Computed values

In experiments on CrPt3 (Pm-3m), the saturation moment per atom is 0.545 μB (Cu3Au type, 0 K, ordered state). Calculations on L12 CrPt3 with rev-vdW-DF2 yield a net magnetic moment of 0.66 μB per atom.

With DFT-LDA, we obtain for tetragonal Co3Mn4Pt (P4/mmm) a net magnetic moment of 2.04 μB per atom.

Calculations on orthorhombic ordered Sn0.75Ge0.25O2 (Immm) (biaxially strained by -1.6% in the (001) plane) with GGA-PBEsol yield a calculated band gap of 1.23 eV.

With WC, we obtain for orthorhombic C2Ge2TaTi3 (Pmm2) a calculated band gap of 0.00 eV.

In the lab, NbS2 (phase not stated) shows a formation enthalpy of -356 kJ/mol (298.15 K). Calculations on 2H-NbS2 (P6_3/mmc) with r²SCAN+D3(BJ) (remark: doubtful: a label or description may not fit the structure that was computed) yield a formation energy of -1.27 eV per atom.

With r²SCAN, we obtain for monoclinic Pb3SSe3Zn (Cm) (using the Pb3CdSSe3 cell parameters) a shear modulus (Hill average) of 15.47 GPa, a Young's modulus (Hill average) of 36.97 GPa, a Poisson's ratio (Hill average) of 0.195, a longitudinal speed of sound in a polycrystal of 2.362 km/s and a transverse speed of sound in a polycrystal of 1.454 km/s.

Calculations on cubic CuPdSc2 (Fm-3m) with optB86b-vdW yield a bulk modulus of 107 GPa.

Calculations on D019 Ni3Sn (+1% uniaxial deformation along [11-20]) with PET-MAD-S 1.6 (machine-learned potential) yield an energy relative to the unstrained cell of 0.697 meV/atom and a uniaxial stress, positive in tension of 1.737 GPa.